Calculated properties

| Crystal | Space group | Case | Theory | Remark | Result |
|---|---|---|---|---|---|
| α-cristobalite SiO₂(101) with a single-silanol density of 4.9 nm⁻² | - | band of the rock of CH3 bonded to C (mixed with the C-C stretch of CH3 bonded to C; symmetric N-C stretch of CH2 bonded to C and N; the 3rd highest in wavenumber of 7 such; one mode per cell) at the reacting site after the step O-H* + Hf(NEt2)4 → O-Hf(NEt2)3* + HNEt2, in-plane cell area of 1.6 nm² | DFT-PBEsol | such values missed their lab check in r2SCAN+rVV10; the product may have lower forms | harmonic vibrational frequency 871 1/cm |
| clean W(110) | - | C atom (bonded to 3 C, and to W of the surface) of intact adsorbed benzaldehyde, surface coverage 0.88 nm⁻² | PBEsol ΔSCF on r2SCAN+rVV10 geometries | not checked against measurements | core-level C 1s binding-energy shift (relative to C bonded to 3 C in gaseous benzaldehyde, after adding the adsorbate-free surface's work function) -1.30 eV |
| amorphous Al3O3N | - | reaction Al-O + HBr → Al-Br + H-O of one molecule with one Al-O bond, at one 1.76 Å bond picked as typical, with the attacked Al bonded to 2 O and 2 N, and the leaving O to 3 Al at angles of 93° and 137° to the bond | transition-state theory on r2SCAN+rVV10 | not checked against measurements; a learned potential made the glass; other bonds change too; the search is unsure in glasses with a metal; the attacked bond doesn't fully break; no tunnelling or back reaction | log10(k/s⁻¹) at 400 °C, with the molecule already next to the bond 12.1; lg r at 400 °C (reaction frequency r per bond in s⁻¹, gas uptake equilibrated at 1 bar) -30.8; log10(k/s⁻¹) at 900 °C, with the molecule already next to the bond 12.6; lg r at 900 °C (reaction frequency r per bond in s⁻¹, gas uptake equilibrated at 1 bar) -15.5 |
| the reaction MoH2(EtCp)2* → MoH(EtCp)2* + H* on Mo(110) precovered with 9.1 CO per nm² | - | 1.75 nm² cell | harmonic transition-state theory on optB88-vdW//rev-vdW-DF2 | the same calculation in rev-vdW-DF2 missed its lab check on clean surfaces' barriers; an adsorbate's ring lies on the surface, and has nearly left its metal; an adsorbed state may be short-lived; may be too fast, as any rise to the separated fragments isn't counted | log10(kf/s⁻¹) at 200 °C 9.9; log10(kf/s⁻¹) at 300 °C 10.5; log10(kf/s⁻¹) at 400 °C 10.9 |
| hydroxylated Al₂O₃(0001) of the α phase, with 15.3 bridging OH groups per nm² | - | reaction O-H* + Al2Cl6 → O-Al2Cl5* + HCl (first ligand exchange), in-plane supercell area of 1.37 nm² | r2SCAN+rVV10 | this method missed its lab check on barriers; a barrierless path may exist; a higher saddle may lie on the way; other bonds change too; the path ends above the lowest product, and the step's own rise may be far lower | overall kinetic barrier (largest E_later − E_earlier over all pairs of states, counting desorption) 1.28 eV |
| wurtzite Al₀.₇₅Sc₀.₂₅N:O with 6.25% anion-site substitution and 2.08% of cation sites vacant for charge compensation | - | (0001) film with εxx = εyy = +1% in the film plane, one Al₃₅Sc₁₂N₄₅O₃ SQS supercell, all dipoles reversed together via the layered hexagonal structure | r2SCAN+rVV10 | not checked against measurements | barrier height for polarization switching 219.8 meV per formula unit; energy of the switched state referenced to the as-built state, dopants staying on the same sites 10.3 meV per formula unit |
| interstitial boron impurity just beneath the (110) face of rhodium | - | 1.6 B/nm², most stable site at a depth of 2.15–4.3 Å | rev-vdW-DF2 | - | vertical position of B above the clean surface's outermost atoms -3.86 Å; minimum B–Rh interatomic distance 2.02 Å; net charge on boron (Bader partitioning) 0.36 e |
| amorphous Ga-Zn mixed oxide with a molar Ga-to-Zn ratio of 2:1 | - | Ga atom (bonded to 5 O; to 4 O without the defect; 3.68 Å from the defect) at interstitial H (charge -1; as H on metal; nearest metals Ga at 1.6 Å, Ga at 2.0 Å, Ga at 2.5 Å, Ga at 3.1 Å and Zn at 3.4 Å) | DFT-r2SCAN | such values missed their lab check; a learned potential made the glass; usually not the lowest form at this charge | NQCC C_Q for Ga-71 14.3 MHz; EFG asymmetry parameter η 0.54 |
| bare zinc-blende ZnS(110) | - | Cl atom (bonded to Si, and to Zn of the surface) of intact adsorbed SiMe3Cl, surface coverage 0.82 nm⁻² | PBEsol ΔSCF on r2SCAN+rVV10 geometries | not checked against measurements | Cl 2p3/2 XPS chemical shift from Cl bound to Si in gas-phase chlorotrimethylsilane (TMSCl) -0.13 eV |
| 2H-WSe₂ | - | Re atom occupying a W lattice site (Re_W), M_tot = 0 μ_B at q = +1, M_tot = 1 μ_B at q = 0 | HISS | such values missed their lab check | full width at half maximum of the emission band at 0 K for hole capture at charge 0 0.16 eV |
| 4H-SiC | - | Hg atom occupying a Si lattice site (Hg_Si), 4H polytype, charge 0, spin 1, on the hexagonal site of Si, about Cs symmetry, nucleus: Hg with 4 C at 2.12 to 2.21 Å, part of the defect, 2.21 Å from the atom with the most spin | r2SCAN on HSE06 geometries | the isotropic part lacks core polarization | Fermi contact hyperfine coupling of ¹⁹⁹Hg -895 MHz; anisotropic ¹⁹⁹Hg hyperfine constant b (A∥ = a + 2b) -89.3 MHz |
| clean tetragonal W₂N(001) with the β-Mo₂N structure | - | ordered monolayer of the amine C18H39N (R-NH2 → RNH2*, R = octadecyl), molecules packed at 3.64 per nm², 2 to a cell | BEEF-vdW on rev-vdW-DF2 geometries | not checked against measurements; the uncoated surface has a lower, rebuilt form | SAM formation energy per molecule vs the unfunctionalized surface and gas-phase precursor (negative if exothermic) -2.05 eV |
| Ti₃SiC₂ | P6₃/mmc | Mo atom occupying a Si lattice site (Mo_Si) | DFT-r2SCAN | - | partial charge on molybdenum from Bader analysis -0.55 e; local magnetic moment on Mo 0.03 μ_B; relaxation volume ΔV_rel 4.9 Å3; d_min(Mo-Ti) 2.74 Å; d_min(Mo-Si) 2.83 Å |
| the reaction Ni(CH2CHCH2)2* → Ni(CH2CHCH2)(CH2CCH2)* + H* on Si-terminated NiSi2(111) precovered with 5.2 CH2CHCH2 per nm² | - | 1.15 nm² cell | RPBE//rev-vdW-DF2 | the surface itself rearranges; it may split as it lands; the layer has a lower arrangement that the search missed; the search may have missed a lower arrangement of the layer; the reactant is unbound in this method, so this means little | activation energy from the adsorbed reactant 3.76 eV |
| gas-phase ligand exchange Nb(N(CH3)2)5 + AlH(CH3)2 → NbH(N(CH3)2)4 + Al(N(CH3)2)(CH3)2 | - | - | ωB97X-D3(BJ) | - | length of the first reactant's niobium–nitrogen bond undergoing reaction 2.03 Å; MBO(Nb–N) for the reacting bond in the first reactant 0.93; Hirshfeld stockholder charge of the first reactant's niobium atom 0.85 e; bond distance d(Al–H) (reactant 2, reacting bond) 1.59 Å; Mayer bond order of the reacting Al-H bond in the second reactant 0.94; Hirshfeld atomic charge q(Al) in the second reactant 0.55 e |
| amorphous HfO₂ bearing 6.7 OH groups per square nanometer | - | C atom (in C4H13HfN2O; bonded to 3 H and N; one of 4 alike) of the adsorbed product of the step O-Hf(NMe2)3* + H2O → O-Hf(NMe2)2(OH)* + HNMe2 (earlier: Hf(NMe2)4 binds at O-H and loses NMe2 as HNMe2), surface coverage 0.84 nm⁻² | r2SCAN on r2SCAN+rVV10 geometries | one small patch, and a learned potential made the glass; the product may have lower forms | Bader charge on C in the ground state 0.27 e; net Bader charge of the core-ionized carbon atom, core-hole charge included -0.78 e; screening electrons gained by the adsorbate with the core hole (Bader count, which overstates charge transfer) 0.12; max–min spread in initial-state C 1s chemical shifts among like atoms 0.15 eV |
| gaseous SeHCl | - | name: chlorohydridoselenium | binary-encounter-Bethe (BEB) theory on G0W0 levels//ωB97X-D3(BJ) | not checked against measurements | electron collisional ionisation rate coefficient in a Maxwellian plasma with kT_e = 2 eV 2.9e-16 m³/s; electron collisional ionisation rate coefficient in a Maxwellian plasma with kT_e = 3 eV 2.2e-15 m³/s; electron collisional ionisation rate coefficient in a Maxwellian plasma with kT_e = 5 eV 1.4e-14 m³/s; electron collisional ionisation rate coefficient in a Maxwellian plasma with kT_e = 10 eV 6.5e-14 m³/s |
| NiSi | Pnma | free-standing 1.17 nm thick (010) film, 7 atomic layers, with 3.5 Cl atoms/nm² adsorbed in an ordered layer on the top face, 300 K, current along [100], by projection on atomic spheres | DFT-r2SCAN | - | ballistic conductance projected onto the Cl adsorbate, normalized to the total 0.7 %; ballistic conductance projected onto layer 1 from the top (Ni + Si), normalized to the total 16.0 %; ballistic conductance projected onto layer 2 from the top (Ni + Si), normalized to the total 12.7 %; ballistic conductance projected onto layer 3 from the top (Ni + Si), normalized to the total 12.5 %; ballistic conductance projected onto layer 4 from the top (Ni + Si), normalized to the total 12.6 %; ballistic conductance projected onto layer 5 from the top (Ni + Si), normalized to the total 12.6 % |
| gas-phase dissociative ionization e⁻ + AsH(NEtMe)2 → As(NEtMe)2 + H⁺ + 2 e⁻ | - | - | CCSD(T)//ωB97X-D3(BJ) | not checked against measurements | thermochemical threshold at 0 K 16.51 eV |
| trigonal YOF | - | Cr interstitial defect (Crᵢ) | DFT-HSE06 | - | minimum Cr–O interatomic distance in charge state +4 1.89 Å; minimum Cr–O interatomic distance in charge state +3 2.04 Å; minimum Cr–O interatomic distance in charge state +2 2.00 Å; minimum Cr–O interatomic distance in charge state +1 2.21 Å; minimum Cr–O interatomic distance in charge state 0 2.21 Å; minimum Cr–O interatomic distance in charge state -1 2.20 Å |
| ZnGaInO₄ | P2/m | Zn-W pair (Zn_Ga–W_In), Ga and Zn ordered in rows, charge +1, spin 1/2, on the In site with 6 O at a mean 2.19 Å, about C1 symmetry, nucleus: W with 6 O at 1.87 to 2.07 Å, part of the defect and with the most spin | DD-PBE0 on HSE06 geometries | transition-metal guests' couplings missed their lab check; much of the isotropic part may be the PAW potential's error; the PAW potential made test molecules' isotropic parts too large; the orbital term is left out, and may be large; the isotropic part lacks core polarization | tungsten-183 isotropic HFCC -151 MHz |
| ZB GaAs | - | Be-As pair (Be_Ga–As_Ga), charge 0, spin 1/2, about Cs symmetry, nucleus: Ga with 4 As at 2.45 to 2.46 Å, 10.14 Å from the atom with the most spin | PBEsol on HSE06 geometries | the isotropic part lacks core polarization | Fermi contact term for ⁶⁹Ga 73.6 MHz; axial hyperfine coupling constant b of ⁶⁹Ga (with A∥ = a + 2b) 1.94 MHz |
| amorphous In-Ga-Zn oxide (In:Ga:Zn = 4:1:1) | - | In atom (bonded to 5 O; to 6 O without the defect; 2.39 Å from the defect) at an O vacancy (charge 0; the missing O was bonded to 3 In and 2 Zn; nearest metals In at 1.5 Å, In at 2.3 Å, In at 2.4 Å, Zn at 2.4 Å and Zn at 2.5 Å) | HSE06 on r2SCAN geometries | such values missed their lab check, which had only other elements; a learned potential made the glass | C_Q(¹¹⁵In) -114 MHz |
| interstitial O near the Al₂O₃/Si(001) interface | - | 0.5 Å into the amorphous Al2O3 from interface 2, the lower (001) face of Si against Al2O3, bonded to 2 Si at charge 0, bonded to 3 Al at charge -2 | DFT-HSE06 | one site in one model; includes a wider rearrangement of the stack; the defect moves or rebonds away from this site; not converged with the cell's size; its depth differs with its charge; this method missed its lab check | 0/-2 trap level above the silicon valence band edge 0.61 eV; separation of the Si conduction-band bottom from the 0/-2 charge-state transition level, E_CBM − ε 0.52 eV; 0/-2 trap level above the valence band edge of amorphous Al₂O₃ 4.00 eV; Ec − E(0/-2), amorphous Al₂O₃ 1.44 eV |